crystal, space group, theory, result
GaGe2Bi, I-42d, "r²SCAN+rVV10, with independent particles", imaginary part of the film's refractive index at 193 nm 2.26; Re(ñ) of the film at 193 nm 0.84; thickness for OD 3 at 193 nm 50 nm
Ba2Sr3Ge2N6, C2/c, "r²SCAN with the gap of HSE06, with independent particles", imaginary part of the film's refractive index at 193 nm 1.17; Re(ñ) of the film at 193 nm 2.25
Pt4AgIn5, #156, "r²SCAN, with independent particles", imaginary part of the film's refractive index at 193 nm 1.73; Re(ñ) of the film at 193 nm 1.57; thickness for OD 3 at 193 nm 63 nm
GaHfNbO6, #33, "r²SCAN with the gap of HSE06, with independent particles", imaginary part of the film's refractive index at 193 nm 1.01; Re(ñ) of the film at 193 nm 2.69
Al4B9, #166, "r²SCAN, with independent particles", imaginary part of the film's refractive index at 193 nm 2.44; Re(ñ) of the film at 193 nm 2.62; thickness for OD 3 at 193 nm 42 nm
BaCuInS3, #63, "r²SCAN with the gap of HSE06, with independent particles", imaginary part of the film's refractive index at 193 nm 1.66; Re(ñ) of the film at 193 nm 2.65
CdZn2MoN4, Pmn21, "r²SCAN with the gap of HSE06, with independent particles", imaginary part of the film's refractive index at 193 nm 1.65; Re(ñ) of the film at 193 nm 2.62
Hg3In6P5S4, I-4m2, "r²SCAN+rVV10, with independent particles", imaginary part of the film's refractive index at 193 nm 2.12; Re(ñ) of the film at 193 nm 1.63; thickness for OD 3 at 193 nm 51 nm
Nb2VO6, #136, "r²SCAN+U with the gap of HSE06, with independent particles", imaginary part of the film's refractive index at 193 nm 1.51; Re(ñ) of the film at 193 nm 2.02
spinel CaY2S4, -, "r²SCAN with the gap of HSE06, with independent particles", imaginary part of the film's refractive index at 193 nm 1.49; Re(ñ) of the film at 193 nm 2.41
Sb3O3(BO3), #4, "r²SCAN+rVV10 with the gap of HSE06, with independent particles", imaginary part of the film's refractive index at 193 nm 0.95; Re(ñ) of the film at 193 nm 2.35
MnNiSn, #216, "r²SCAN, with independent particles", imaginary part of the film's refractive index at 193 nm 1.94; Re(ñ) of the film at 193 nm 1.21; thickness for OD 3 at 193 nm 57 nm
Mg2Hf2Te4IBr3, #156, "r²SCAN+rVV10, with independent particles", imaginary part of the film's refractive index at 193 nm 1.23; Re(ñ) of the film at 193 nm 2.29
LiIr2SnSi2, P63/mmc, "r²SCAN, with independent particles", imaginary part of the film's refractive index at 193 nm 2.14; Re(ñ) of the film at 193 nm 2.39; thickness for OD 3 at 193 nm 48 nm
CaSe2, #205, "r²SCAN with the gap of HSE06, with independent particles", imaginary part of the film's refractive index at 193 nm 1.19; Re(ñ) of the film at 193 nm 2.04
In5Sn2Bi5, #12, "r²SCAN+rVV10, with independent particles", imaginary part of the film's refractive index at 193 nm 1.95; Re(ñ) of the film at 193 nm 0.36